Simulation summary

HSE06 gives Mg4HgZnO6 (space group P-3m1) a computed VBM–CBM gap of 2.60 eV.

PBEsol gives Co2PtNiAlSi (space group I2_12_12_1) (biaxially strained by -1.5% in the (100) plane) a wavenumber of the lowest-lying optical phonon at the Brillouin zone centre (negative if imaginary) of 85.99 cm-1.

HSE06+D3(BJ) gives PS2 (space group C2/m) a computed VBM–CBM gap of 1.27 eV.

HSE06 predicts that ordered AlP0.5As0.5 (space group P3m1) (biaxially strained by -2.4% in the (0001) plane) has a computed VBM–CBM gap of 2.24 eV.

r2SCAN predicts that TaW (space group P2_1/m) has a computed VBM–CBM gap of 0.00 eV.

r2SCAN predicts that ZnHfO3 (space group R3c) ([1-100] axis strained uniaxially by +1.5%) (remark: doubtful: two programs disagree under PBEsol) has a static ε_r of 29.4.

SevenNet-l3i5 (machine-learned potential) predicts that Zn2Sn2AsBi3 (space group C2) has a Debye temperature from elastic constants of 121.9 K.

PET-MAD-S 1.6 (machine-learned potential) predicts that CsNS3 (space group R3m) (on the lattice of FrNS3) (remark: without LO-TO splitting) has a highest Γ-point phonon frequency of 846 cm-1.

r2SCAN predicts that Lu2Si2O7 (space group P21/c) (remark: without LO-TO splitting) has a highest Γ-point phonon frequency of 1151 cm-1.

rSCAN predicts that PtAuAgZn (space group P4mm) has a computed VBM–CBM gap of 0.00 eV.

HISS predicts that Pb2ZnSeTe2 (space group I-4m2) has an average volume per atom of 37.7 Å^3/atom.

PET-OMat-S (machine-learned potential) predicts that Lu2NS (space group R3m) has an average volume per atom of 16.6 Å^3/atom.